Computed values

At the BLYP level, FeRu4Co4Ni (#83) (remark: doubtful) shows a net magnetic moment μ of 0.8 Bohr magnetons per atom.
According to HSE06, a (110)-cut slab of Pd2AgSb (about 9 Å thick (on the ordered crystal's own axes), with Cu for the outermost Ag) has a calculated band gap of 0.0 eV.
At the PBEsol level, Al4PAsSb2 (#8) (remark: doubtful) shows an average high-frequency dielectric constant of 10.75 and a polarization-averaged long-wavelength refractive index of 3.278.
According to r2SCAN+D3(BJ), Pt2Se3 (#12) has a near-Fermi-level density of states (DOS, window half-width ≈ 0.4 eV) of 0.269 states/eV per atom.